{"compound": "SiO2 on Si0.75Ge0.25(110) strained to Si", "system": "Si dangling bond (backed by three Si, a centre of the Pb family) with N in place of the Si near the interface, 0.8 Å into the Si0.75Ge0.25 from interface 2", "method": "HISS", "remark": "one site in one model; shallow levels aren't counted", "stable charge state q for EF anywhere in the Si0.75Ge0.25 band gap [e]": 0.00}
{"compound": "Si dangling bond (backed by two Ge and one Si) with P in place of the Si near the interface of HfO2/SiO2 on Si0.75Ge0.25(001) strained to Si", "system": "0.6 Å into the Si0.75Ge0.25 from interface 4, lower (001) face of Si0.75Ge0.25 against SiO2", "method": "HISS", "remark": "one site in one model; shallow levels aren't counted", "stable charge state q for EF anywhere in the Si0.75Ge0.25 band gap [e]": 0.00}